Al8 As1 B2 P2 Sb7 in #6 | HSE06 hybrid DFT (remark: doubtful: it includes the strain energy of another functional's geometry) | energy of mixing from BAl4PSb4 and BAl4PAs4 in the R3m structure: -6.426 meV/atom